First-principles data

Crystal  System  Theory  Remark  Number of mobile carriers per dopant in the bands of the host
α-Ga2O3 (R-3c) doped with Ce on 6.25% of the Ga sites (2.6×10²¹ cm⁻³)  periodic array of neutral dopants, at the undoped r2SCAN lattice, no spin-orbit coupling  HSE06 on r2SCAN geometries  not checked against measurements; one dopant per cell can't show mixed charge states  0.00
cubic BN (F-43m) with Si on 1.56% of the N sites (1.3×10²¹ cm⁻³)  periodic array of neutral dopants, at the undoped r2SCAN lattice, site symmetry 3m, no spin-orbit coupling  LAK on r2SCAN geometries  not checked against measurements; another form is close in energy, and other methods may prefer it; one dopant per cell can't show mixed charge states  0.00